| Formula | Symmetry | Functional | Remark | Result |
|---|---|---|---|---|
| YbNi4Au | F-43m, no. 216 | DFT (r2SCAN) | doubtful | heat of formation -0.29 eV per atom |
| NaHg2GaTe4 | I-42m, no. 121 | MACE-MPA-0 (machine-learned potential) | - | atomic volume 36.5 Å3/atom |
| GeNb3C3Sn | Pmm2, no. 25 | DFT (LDA) | - | N(E) within ~0.2 eV of EF 0.508 states/eV per atom |
| Mg2Zn3CdSe6 | P1, no. 1 | DFT (PBEsol) | - | density 4.691 g/cc; average distance from each atom to its closest neighbor 2.476 Å; lattice parameter a 6.705 Å; b 7.116 Å; c-axis lattice parameter 7.117 Å; average distance d_avg from Zn to the 4 nearest atoms 2.448 Å |